compound	space group	system	functional	remark	result
alpha-cristobalite SiO2 (101) surface carrying 4.9 × 10¹⁴ single silanols/cm²	-	band of the rock of CH2 bonded to C and O (mixed with the bend of OH bonded to C and Hf; skeletal bend at OH bonded to C and Hf; the 3rd highest in wavenumber of 3 such; one mode per cell) at the reacting site after the step O-HfCl3* + glycol → O-HfCl2(OCH2CH2OH)* + HCl (earlier: HfCl4 binds at O-H and loses Cl as HCl), cell area 1.6 nm²	r²SCAN+rVV10	such values missed their lab check in r2SCAN+rVV10; the product may have lower forms	wave number (harmonic) 586 cm-1; harmonic vibrational frequency upon H-to-D isotopic substitution 492 cm-1
Si(OH)3-Si(SiH3)(GeH3)2/HF2⁻ etch reaction (SiGe cluster model, Si-Si bond breaking, aqueous)	-	1 M etchant, 3 more waters treated explicitly, associative channel	r²SCAN-D4/SMD//B3LYP-D4	this method missed its lab check	complexation free energy at 25 °C (reactant complex minus separated reactants) -2.3 kJ/mol; Gibbs free energy change at 25 °C from the separated reactants to transition state 1 (Si-F bond-forming step) 49.9 kJ/mol; ΔG(INT1, adduct) at 25 °C relative to separated reactants 23.7 kJ/mol; Gibbs free energy of TS2 (Si–Si bond cleavage) relative to the separated reactants at 25 °C 30.0 kJ/mol; relative Gibbs energy ΔG of INT2 (bond cleaved, incoming group bound to the central atom, 25 °C, separated reactants as zero) -6.8 kJ/mol; ΔG(separated reactants → H-transfer TS3) at 25 °C -5.3 kJ/mol
diamond-cubic Ge	Fd-3m	S on Ge's site next to interstitial O, at the measured lattice, charge +1, Cs symmetry	RPBE	the cell may be too small	mean O–Ge distance over 2 neighbors of the defect O atom in a 64-site cell with one k-point 1.793 angstrom; mean S–Ge distance over 2 neighbors of the defect S atom in a 64-site cell with one k-point 2.407 angstrom
F⁻-assisted Si–O hydrolysis step in the aqueous etching of SiO2 (modeled by the SiF3-OSiH3 cluster)	-	associative alternative to the lowest reaction path identified, at 1 M etchant with 3 more explicit waters	ωB97M-V/C-PCM//B3LYP-D4	this method missed its lab check; rough, as a constrained structure stands in for a saddle	overall free-energy barrier ΔG‡ (25 °C, largest climb from the reactants or any earlier minimum) 43.1 kJ/mol
N_O in amorphous In-Ga oxide (In:Ga = 1:5)	-	O site, originally CN = 3 with r(O–Ga) = 1.84, 1.91, 1.95 Å	HSE06 (relaxed in HSE06)	a learned potential made the glass; not checked against measurements, and a related check on crystals missed; one site in one model	donor level (0/+) below Ec 1.38 eV; acceptor level (-/0) below Ec 1.34 eV; transition level (-/+) above Ev 1.69 eV; donor level (0/+) above Ev 1.67 eV; acceptor level (-/0) above Ev 1.71 eV
amorphous Ga-Zn-O with Ga:Zn = 1:2	-	O atom (bonded to 1 Ga and 2 Zn; to 1 Ga and 3 Zn without the defect; 2.87 Å from the defect) at an O vacancy holding two H (charge 0; as two H on metals; the missing O was bonded to 1 Ga and 3 Zn; nearest metals Zn at 2.0 Å, Ga at 2.2 Å, Zn at 2.3 Å, Zn at 2.3 Å and Ga at 3.3 Å)	r2SCAN	such values missed their lab check; a learned potential made the glass	¹⁷O C_Q 4.70 MHz; quadrupolar asymmetry parameter ηQ 0.68
missing C atom near the SiO2/4H-SiC(1-100) interface	-	in 4H-SiC, 3.7 Å from interface 1, site coordinated by 4 Si	TASK	one site in one model; the same calculation in HSE06 missed its lab check	Et − Ev (+2/+1), 4H-SiC 1.01 eV; Et − Ev (+1/0), 4H-SiC 1.31 eV; Et − Ev (0/-1), 4H-SiC 2.51 eV; Et − Ev (-1/-2), 4H-SiC 2.48 eV
hydroxylated α-Al2O3(0001) with a bridging OH density of 15.3 nm⁻²	-	band of the O-H stretch of hydrogen-bonded OH bonded to two Al (one mode per cell) at the reacting site after the step O-H* + Ru(EtCp)2 → O-Ru(EtCp)* + EtCpH, cell area 1.4 nm²	r²SCAN+rVV10	such values missed their lab check in r2SCAN+rVV10; the product may have lower forms	wave number (harmonic) 3751 cm-1; harmonic vibrational frequency upon H-to-D isotopic substitution 2729 cm-1
m-hafnium oxide	-	nearest-neighbor Nb_Hf–S_O pair, most stable geometry for each charge state	DD-r²SCAN	not checked against measurements	relaxation volume in charge state 0 1.7 Å3
amorphous In-Zn-O with In:Zn = 5:1	-	O atom (bonded to 4 In; 3.86 Å from the defect) at interstitial H (charge -1; as a hydroxyl; nearest metals Zn at 2.2 Å, In at 2.4 Å, In at 2.5 Å, In at 2.7 Å and In at 3.1 Å)	HSE06 on r²SCAN geometries	such values missed their lab check; a learned potential made the glass; the structure isn't a minimum in HSE06; it may ionize in a larger cell; metals trap two of the electrons, and in HSE06 such forms are almost never as stable as charge +1; includes a lasting rearrangement of the glass; the sign means little, as η is near 1	¹⁷O C_Q -1.46 MHz
clean GaAs(111)B-2×2	-	neutral S atom on As's site, 1.66 nm² cell	r²SCAN+rVV10	this method missed its lab check; includes a rearrangement of the surface; its electronic state is in doubt	relative energy of the impurity in the third vs. the fifth atomic layer (negative if the third is more stable) -0.20 eV
bilayer of WSiGeN4 (N-Si-N-W-N-Ge-N from the bottom) on MoSi2N4 in AbBcBbA CbBaBbC stacking	-	stacking sequence read from the bottom up, capital letters denote anions, lattice-matched by strain	r²SCAN+rVV10	not checked against measurements	E_VBM(Γ) − E_vac (top side) -5.693 eV; layer 1 character of the valence-band maximum (bottom layer = 1) 2 %; layer 2 character of the valence-band maximum (bottom layer = 1) 98 %; K-point conduction-band minimum (CBM) measured from the upper-surface vacuum level -4.236 eV; fraction of the CBM state localized on layer 1 from the bottom 100 %; fraction of the CBM state localized on layer 2 from the bottom 0.00 %
otherwise saturated H/Si(110) surface	-	reaction Ga(CH3)2* + H* → GaCH3* + CH4(g) (elimination from an adsorbed fragment; the group's CH3 leaves with the other site's H) at two bonded surface atoms (Ge-Ga(CH3)2 and Ge-H), 1.25 nm² supercell	r²SCAN+rVV10	-	change in the supercell dipole moment along the outward surface normal from the pre-reaction surface to the TS 0.30 e Å; Hirshfeld charge at the TS geometry of the Ge atom taking part in the reaction -0.05 e; Hirshfeld charge at the TS geometry of the H atom taking part in the reaction 0.00 e; Hirshfeld charge at the TS geometry of the Ga atom taking part in the reaction 0.37 e; Hirshfeld charge at the TS geometry of the C atom taking part in the reaction -0.18 e; Δμ⊥ per cell after the step vs. the surface before it (positive outward, any gas product removed) 0.22 e Å
interstitial Si near the interface of SiO2 on Si3N4	-	2.3 Å into the amorphous Si3N4 from interface 1, bonded to 2 N at charge +2, bonded to 1 N + 3 Si at charge -2, Fermi level at the VBM of amorphous Si3N4, against Si	HISS	one site in one model; not checked against measurements	E^f (q = 0) 2.69 eV
amorphous InGaZnO_x (In/Ga/Zn molar ratio 2/1/3)	-	O atom (bonded to 2 In, 1 Ga and 2 Zn at 1.89 to 2.50 Å), quenched, defect-free, sample ID 5	LAK on r²SCAN geometries	such values missed their lab check; a learned potential made the glass	¹⁷O C_Q 0.88 MHz
a single C adatom on Ag(100)	-	-	r²SCAN+rVV10	the saddle lies beneath the surface	shortest interatomic distance to Ag at the top of the lowest hopping barrier 2.02 angstrom; transition-state height above the clean surface's topmost atom, for the lowest-barrier hop -0.45 angstrom; atoms-in-molecules (AIM) charge at the saddle point of the minimum-barrier hop -0.63 e; magnitude of the Hirshfeld atomic spin population N↑ − N↓ of the adatom at the easiest hop's saddle point 0.00 μB